Calculated properties

Crystal; Symmetry; System; Functional; Remark; RPBE energy of CH4 fragments coadsorbed on neighboring sites [eV]
InLa2Rh2; P4/mbm; (001) surface plane; RPBE; -; 0.67
GdCu2Sn2; P4/nmm; (001) surface; RPBE; -; 1.23
NiPtSn2; P-3m1; (10-10) surface; RPBE; on (10−10), nearest to Ni; 1.75
Ga3LaPd2; P6/mmm; (10-10) surface plane; RPBE; -; 0.77
ThMgSb; I4/mmm; (001) surface; RPBE; -; 0.79
AuRhZn2; P4/mmm; (111) surface plane; RPBE; on (111), nearest to Rh; 0.95
EuPdCu4; P-6m2; (10-11) surface; RPBE; -; 0.49
B2Ir2Lu; Fddd; (111) surface plane; RPBE; -; 0.09
DyRhSn; P-62m; (11-21) surface plane; RPBE; -; 0.32
PdAsSe; P213; (100) surface; RPBE; -; 2.00
N2PrZr; R-3m; (10-14) surface plane; RPBE; -; 0.57
PaSbZr; I4/mmm; (001) surface plane; RPBE; -; 0.05
PrNi2P2; I4/mmm; (103) surface; RPBE; -; 1.53
Al2Th; Fd-3m; (311) surface plane; RPBE; on (311), nearest to Al and Th; 0.19
Cu2InTh2; P4/mbm; (201) surface plane; RPBE; -; -0.21